Computed values

Compound & Space group & System & Theory & Remark & Result \\
\hline
orthorhombic LaRhBi & #62 & - & r²SCAN & - & net magnetization 0.00 μB per atom \\
orthorhombic BaHfSe$_3$ & #63 & - & r2SCAN+rVV10 & - & first-step mass loss due to Se release 10.7 % \\
CdMnRhO4 & Imma & - & a study of an altermagnet's splitting in HSE06 (with r2SCAN's k-mesh correction) & - & HSE06 mean altermagnetic band splitting 0.048 eV \\
monoclinic ZrBr & #12 & - & GGA-PBE & - & calculated density 5.45 g/cc; energy relative to the most stable decomposition products 148 meV atom⁻¹; cohesive energy (E$_{coh}$) 4.66 eV/atom; electronic density of states at the Fermi level N(E$_F$) 0.57 per eV per atom \\
monoclinic ZrSnO$_4$ & #13 & - & r²SCAN & - & calculated density 6.21 g/cc; energy relative to the most stable decomposition products 40 meV atom⁻¹; cohesive energy (E$_{coh}$) 6.15 eV/atom \\
rhombohedral Ba$_3$Ta$_2$O$_8$ & #148 & - & GGA-PBE & - & formation energy per atom -2.98 eV/atom \\
rhombohedral MgCrN$_2$ & #166 & - & r²SCAN & - & formation energy per atom -0.84 eV/atom \\
triclinic KHP$_2$O$_6$ & #1 & - & DD-r2SCANH & - & DD-r²SCANH E$_g$(min. direct) − E$_g$(fundamental) 0.00 eV \\
hexagonal Ti$_2$AgC & #194 & - & r²SCAN & - & net magnetization 0.14 μB per atom \\
tetragonal BaLaMnO$_4$ & #107 & double counting: following, kelvin: 600 & PBEsol+DMFT at 600 K & - & share of the density of states projected onto magnetic ions at the poorer gap edge in dynamical mean-field theory (0 if there is no gap or a wide band sets it) 59 % \\
tetragonal Rb$_4$CdV$_5$O$_{15}$Cl & #75 & - & r²SCAN & - & net magnetization 0.00 μB per atom \\
Cs2TiTe3O12 & R-3m & - & r²SCAN & - & calculated density 5.59 g/cc; energy relative to the most stable decomposition products -104 meV atom⁻¹; cohesive energy (E$_{coh}$) 4.33 eV/atom \\
orthorhombic K$_3$CrO$_4$ & #62 & - & r2SCAN+U & the magnetic order is undecided & largest local moment 0.77 μ_B; spontaneous magnetization 0.00 T; energy of the lowest non-ferromagnetic order relative to the ferromagnetic state 0.0 meV per magnetic atom \\
Rb2KCoF6 & Fm-3m & no spin & r2SCAN+U & - & V/N 16.3 A^3/atom \\
LiMnSb & P4/nmm & - & r2SCAN+rVV10 & - & net magnetization 0.00 μB per atom \\
tetragonal Sr$_3$Ta$_5$O$_{15}$ & #123 & compare: mixture & PBE against the same mixture & - & PBE decomposition energy E$_d$ (compound minus competing-phase mixture) 22 meV atom⁻¹ \\